Simulation summary

| Crystal | Symmetry | System | Theory | Remark | Result |
|---|---|---|---|---|---|
| TaWAl6 | P4/mmm | - | DFT (PBE) | - | density of states within about 0.2 eV of the Fermi level 0.610 states/eV per atom; shear modulus (Hill average) 41.26 GPa; Young's modulus (Hill average) 112.1 GPa; elastic constant C11 145.3 GPa; elastic constant C12 133.1 GPa; elastic constant C13 114.9 GPa |
| AlCuAg | No. 160 | - | DFT-LDA | doubtful | density of states within about 0.2 eV of the Fermi level 0.281 states/eV per atom |
| AgNiF4 | Cmmm | - | PBE+U | doubtful | density of states within about 0.2 eV of the Fermi level 0.433 states/eV per atom; spin polarisation near the Fermi level 97.62 % |
| CsCl-type GdAg | - | - | r2SCAN meta-GGA | doubtful | density of states within about 0.2 eV of the Fermi level 1.032 states/eV per atom; spin polarisation near the Fermi level 25.06 % |
| Nb2Mo2CN3 | P2/m | -1% uniaxial strain along [010] | DFT (PBEsol) | - | density of states within about 0.2 eV of the Fermi level 0.278 states/eV per atom; energy relative to the unstrained cell 1.719 meV/atom; uniaxial stress, positive in tension -5.330 GPa |
| Ti3Se4 | C2/m | +3% shear strain between [001] and [010] | vdW-DF-cx | - | density of states within about 0.2 eV of the Fermi level 0.925 states/eV per atom; spin polarisation near the Fermi level 33.62 %; largest spin moment on one atom 0.743 μB |
| SnAl3IrMn3 | No. 187 | -0.8% (0001) biaxial strain | DFT-LDA | - | density of states within about 0.2 eV of the Fermi level 0.726 states/eV per atom; spin polarisation near the Fermi level 20.27 %; largest spin moment on one atom 1.749 μB |
| SnGaRu6 | No. 187 | - | r2SCAN meta-GGA | - | density of states within about 0.2 eV of the Fermi level 0.914 states/eV per atom; spin polarisation near the Fermi level -15.50 %; largest spin moment on one atom 0.748 μB |
| Ti2HfN3 | No. 71 | - | r²SCAN+rVV10 | - | density of states within about 0.2 eV of the Fermi level 0.392 states/eV per atom |
| Pb3La | No. 221 | using the LaSn3 cell parameters | DFT (PBEsol) | doubtful | density of states within about 0.2 eV of the Fermi level 0.626 states/eV per atom; mean Fermi velocity 5.681 10⁵ m/s |
| ZnSe2 | No. 194 | - | DFT-LDA | doubtful | density of states within about 0.2 eV of the Fermi level 0.686 states/eV per atom |
| MoNbO4 | - | 2D form, in-plane ε_xx = ε_yy = +3.6% | DFT (PBEsol) | doubtful | density of states within about 0.2 eV of the Fermi level 0.297 states/eV per atom |
| L10 CuNi | No. 123 | - | DFT-LDA | doubtful | density of states within about 0.2 eV of the Fermi level 1.068 states/eV per atom |
| L10 CuAu | - | - | DFT-LDA | - | density of states within about 0.2 eV of the Fermi level 0.316 states/eV per atom |
| AlGaTa2 | No. 47 | - | rSCAN | - | density of states within about 0.2 eV of the Fermi level 0.349 states/eV per atom; mean Fermi velocity 6.217 10⁵ m/s |
| Co4MoTi | No. 216 | ε_[111] = +1.5%, uniaxial | optB88-vdW | - | density of states within about 0.2 eV of the Fermi level 1.766 states/eV per atom |
| Ru5Nb2Ta2Ti | No. 123 | pressurized to 7.5 GPa | DFT (PBE) | - | density of states within about 0.2 eV of the Fermi level 0.906 states/eV per atom |
| In3Lu | No. 221 | - | DFT (PBE) | - | density of states within about 0.2 eV of the Fermi level 0.412 states/eV per atom |
| 1T-PtSe2 | P-3m1 | +2% biaxial strain in the (0001) plane | vdW-DF-cx | - | density of states within about 0.2 eV of the Fermi level 0.256 states/eV per atom; energy relative to the unstrained cell 7.888 meV/atom; mean in-plane stress, positive in tension 3.058 GPa |
| MgFeO2 | P4/mmm | - | r2SCAN meta-GGA | - | density of states within about 0.2 eV of the Fermi level 0.303 states/eV per atom; mean Fermi velocity 4.615 10⁵ m/s; spin polarisation near the Fermi level -59.22 %; largest spin moment on one atom 3.025 μB |
| Ge2SbGaTe5 | No. 156 | -3% (0001) biaxial strain | r²SCAN+rVV10 | - | density of states within about 0.2 eV of the Fermi level 0.328 states/eV per atom |
| LaHg2 | P6/mmm | -2% biaxial strain in the (0001) plane | r²SCAN+SOC | - | density of states within about 0.2 eV of the Fermi level 0.740 states/eV per atom; mean Fermi velocity 4.554 10⁵ m/s |
| ReSnSSe3 | No. 156 | - | PBE+D3(BJ) | - | density of states within about 0.2 eV of the Fermi level 0.554 states/eV per atom |
| Zr2S3Te | No. 156 | - | vdW-DF-C09 | - | density of states within about 0.2 eV of the Fermi level 0.217 states/eV per atom |